First-principles data

BEEF-vdW on rev-vdW-DF2 geometries gives an ordered monolayer of the alkyne C8H6 (R-C≡CH → RCC* + ½ H2, R = phenyl) on (110) face of bare molybdenum (3.58 molecules per nm², 1 per cell) (remark: not checked against measurements) a reaction energy per molecule (from the uncoated surface and the gas, negative if favourable) of -3.19 eV and a work function of the uncoated surface of 4.79 eV.
rev-vdW-DF2//r²SCAN+rVV10 gives MoO2Cl2 adsorbed on a full inhibitor layer of ethanol (bound by EtOH → C2H5O* + H*; 5.1 per nm²) on bare C54-TiSi2(001) (1.57 nm² cell) (remark: not checked against measurements; it binds more strongly between the inhibitors; the slab has a lower form) a molecular adsorption energy (negative if bound) of -0.54 eV.
PBEsol (partly with r²SCAN force constants) + T-matrix and Boltzmann transport gives interstitial C in c-boron phosphide (charge +1, 1 unpaired electron, no free-carrier scattering) (remark: the same calculation in r2SCAN missed its lab check on dopants that give free carriers; leaves out scattering by the defect's spin or reorientation; from a small supercell, whose images affect the defect strongly) a threshold defect concentration (lowering the lattice thermal conductivity at 300 K by 10%) of 2.3e+18 cm⁻³ and a threshold defect concentration (lowering the lattice thermal conductivity at 300 K by 50%) of 4e+19 cm⁻³.
r²SCAN predicts that interstitial O at the coincidence interface of Si-terminated CoSi2(111) with bcc Ta(110) (most stable site, one solute atom per 1.22 nm², matched at 5:8 surface cells, rotated by 24.7°, Ta strained by 0.5% and -1.5%) (remark: an idealized interface, with no sites tried inside the Ta) has a shortest O-Ta distance from the solute of 2.00 Å, a Bader charge of the O solute of -1.38 e and a Voronoi volume of the O solute of 11.3 Å³.